{"compound": "a-InGaZnO₄ with surface OH (rearranged structure) after OH → F exchange at 6.9 sites/nm²", "system": "removal of one surface atom as InF3(g), 1.16 nm² cell", "method": "rev-vdW-DF2//r2SCAN+rVV10", "remark": "not checked against measurements; an upper bound; one patch of a glass that a learned potential made", "E_rem, lowest value among the sites found, any ligands sourced from the surface [eV]": 4.31}
{"compound": "amorphous SiO₂ after drying, with exposed, strained Si and a free OH coverage of 1.4 per nm²", "system": "reaction O-H* + GeCl4 → O-GeCl3* + HCl, 1.45 nm² cell", "method": "optB88-vdW//r2SCAN+rVV10", "remark": "r2SCAN+rVV10 missed its lab check on barriers; one patch of a glass that a learned potential made; the slab has a lower form", "E_TS − E_IS, with the adsorbed state as initial state (IS) [eV]": 1.16, "transition-state energy relative to the separated reactants [eV]": 0.42}